First-principles data

compound  space group  theory  remark  excess enthalpy over a mechanical mixture of P-1 CoPd2Sb8 and P-1 CoPd2Ge8 [meV per atom]
Pd2CoGe7Sb  P1  r2SCAN  doubtful: the cell and its end members may not have kept one structure  10.69
Pd2CoGeSb7  P1  PBEsol  doubtful: the cell and its end members may not have kept one structure  -0.756